Ta3B4 (tantalum boride) [Immm], for T = 300 K | DFT-r2SCAN | frequency below which heat is carried (50%) 117 cm-1 | frequency below which heat is carried (90%) 176 cm-1
Ag2ZnCoF6 (silver zinc cobalt fluoride) [P21/c] | DFT-HSE06 | electronic permittivity 2.68 | refractive index 1.64 | birefringence 0.006 | reflectance below the gap 0.059 | electronic polarisability 10.7 Å³ per formula unit